{"compound": "tetragonal Al2AuBaGe (100)", "space_group": "I4mm, no. 107", "system": "13.3 Å thick film", "method": "SOGGA", "remark": "doubtful: it includes the strain energy of another functional's geometry", "E_surf [J/m2]": 1.0}
{"compound": "tetragonal AgHfGe2 (100)", "space_group": "P4/nmm, no. 129", "system": "7.7 Å thick film", "method": "PET-MAD-S 1.6 (machine-learned potential)", "E_surf [J/m2]": 1.6}
{"compound": "hexagonal Fe3CrNb2 (10-10)", "space_group": "P63/mmc, no. 194", "system": "12.5 Å thick film", "method": "r2SCAN meta-GGA", "remark": "doubtful", "E_surf [J/m2]": 2.7}
{"compound": "IrF4", "space_group": "Fdd2", "system": "(100) surface, 14.0 Å film", "method": "SevenNet-l3i5 (machine-learned potential)", "E_surf [J/m2]": 0.5}
{"compound": "Pd4CuAl3", "space_group": "P4/mmm", "system": "(110) surface, 4.3 Å film", "method": "HSE06 hybrid DFT", "remark": "doubtful: it includes the strain energy of another functional's geometry", "E_surf [J/m2]": 1.4}
{"compound": "rhombohedral LaNa3Cl6 (11-20)", "space_group": "R-3, no. 148", "system": "10.5 Å thick film", "method": "PBEsol+D3(BJ)", "remark": "doubtful: it includes the strain energy of another functional's geometry", "E_surf [J/m2]": 0.5}
{"compound": "monoclinic CoPTe (001)", "space_group": "P21/c, no. 14", "system": "11.5 Å thick film", "method": "OFR2", "remark": "doubtful: it includes the strain energy of another functional's geometry", "E_surf [J/m2]": 0.8}
{"compound": "orthorhombic Mo5W6Nb (001)", "space_group": "Immm, no. 71", "system": "20.1 Å thick film", "method": "BEEF-vdW", "remark": "doubtful: it includes the strain energy of another functional's geometry", "E_surf [J/m2]": 3.2}
{"compound": "hexagonal AuV4AsN2 (11-20)", "space_group": "P-6m2, no. 187", "system": "6.0 Å thick film", "method": "r²SCAN+SOC", "remark": "doubtful: it includes the strain energy of another functional's geometry", "E_surf [J/m2]": 1.8}
{"compound": "monoclinic Ag2Au6Mn (100)", "space_group": "C2/m, no. 12", "system": "8.6 Å thick film", "method": "DFT-LDA", "remark": "doubtful: it includes the strain energy of another functional's geometry", "E_surf [J/m2]": 1.7}
{"compound": "orthorhombic Al3MoTi2 (100)", "space_group": "Cmmm, no. 65", "system": "6.1 Å thick film", "method": "DFT (PBEsol)", "E_surf [J/m2]": 1.9}
{"compound": "tetragonal AcLi2BS4 (100)", "space_group": "I-42m, no. 121", "system": "6.3 Å thick film", "method": "r²SCAN+D3(BJ)-ATM", "E_surf [J/m2]": 0.9}
{"compound": "monoclinic AlSc2Y3N6 (010)", "space_group": "C2/m, no. 12", "system": "4.9 Å thick film", "method": "HISS", "remark": "doubtful: it includes the strain energy of another functional's geometry", "E_surf [J/m2]": 3.0}
{"compound": "orthorhombic KRbS (001)", "space_group": "Pnma, no. 62", "system": "9.4 Å thick film", "method": "HSE06 hybrid DFT", "E_surf [J/m2]": 0.2}
{"compound": "tetragonal Ru2LaP2 (101)", "space_group": "I4/mmm, no. 139", "system": "11.3 Å thick film", "method": "DFT-LDA", "remark": "doubtful: it includes the strain energy of another functional's geometry", "E_surf [J/m2]": 1.9}
{"compound": "BaCu2P2", "space_group": "P4/nmm", "system": "(100) surface, 8.5 Å film", "method": "r²SCAN+D3(BJ)", "E_surf [J/m2]": 1.0}